Q: What does r2SCAN+rVV10 give for K₂Mg(CO₃)₂ (No. 166)?
A: The density is 2.86 g/cm³ and the cohesive energy is 5.40 eV/atom.
When K2Mg(CO3)2 (R-3m) is measured, the density is 2.671 g/cm³ (single crystal).

Task: estimate the r²SCAN result for TbAuO₂ (No. 166).
Answer: density 9.62 g/cm³ and energy above competing phases 68 meV/atom

Q: What does r²SCAN give for TiMo2Sn (P42/mmc)?
A: The density is 8.89 g/cm³, the energy above competing phases is 36 meV/atom, the cohesive energy is 4.95 eV/atom and the states at Fermi level is 0.52 per eV per atom.

Q: What does r2SCAN+U give for Fe₂O(AsO₄) (No. 15)?
A: The density is 4.59 g/cm³ and the energy above competing phases is 29 meV/atom.

Q: What does r2SCAN+rVV10 give for SnBr₃ (No. 148)?
A: The density is 4.72 g/cm³ and the cohesive energy is 2.71 eV/atom.

Q: What does r2SCAN+D4 give for BiCdO₃ (No. 146)?
A: The density is 8.55 g/cm³ and the energy above competing phases is 0 meV/atom.

Q: What does GGA-PBE give for Cs4Ca4Br7Cl5 (Pm)?
A: The density is 3.32 g/cm³, the energy above competing phases is 1 meV/atom and the cohesive energy is 3.50 eV/atom.

Q: What does r2SCAN+U+rVV10 give for BaVO₃ (No. 221)?
A: The density is 6.48 g/cm³, the energy above competing phases is 57 meV/atom and the states at Fermi level is 0.29 per eV per atom.

Q: What does r²SCAN give for Mg₂TcH₇ (No. 15)?
A: The density is 3.09 g/cm³, the energy above competing phases is -22 meV/atom and the cohesive energy is 2.88 eV/atom.

Task: estimate the r²SCAN result for TlOF (No. 166).
Answer: density 9.99 g/cm³, energy above competing phases 56 meV/atom, cohesive energy 3.27 eV/atom and states at Fermi level 0.01 per eV per atom
In the lab, TlOF (cubic, I213) shows a density of 9.9 g/cm³.

Task: estimate the r2SCAN+U+rVV10 result for NiCrOF₅ (No. 7).
Answer: density 4.02 g/cm³ and energy above competing phases 125 meV/atom

Task: estimate the GGA-PBE result for LuAsO₄ (No. 63).
Answer: density 6.65 g/cm³, energy above competing phases 66 meV/atom and cohesive energy 5.53 eV/atom